{"formula": "O interstitial near the SiO2/4H-SiC(1-100) interface", "case": "0.0 Å into the 4H-SiC from interface 2, bonded to 2 Si at charge +1, bonded to 2 Si at charge -2", "xc": "HISS", "remark": "one site in one model; a metastable level in HSE06; its rebonding leaves an atom further out short of a bond; the defect moves or rebonds away from this site; its depth differs with its charge; the same calculation in HSE06 missed its lab check", "ε(-1/-2) − E_VBM, 4H-SiC [eV]": 2.31}
{"formula": "C on Si's site near the interface of Al2O3 on 4H-SiC(0001)", "case": "1.0 Å into the 4H-SiC from interface 1, the Si face, (0001), of 4H-SiC against Al2O3, at a site bonded to 3 C + 1 O", "xc": "HISS", "remark": "one site in one model; a metastable level in HSE06; includes a wider rearrangement of the stack; not converged with the cell's size; an unsure charge correction; the same calculation in HSE06 missed its lab check", "ε(-1/-2) − E_VBM, 4H-SiC [eV]": 1.99}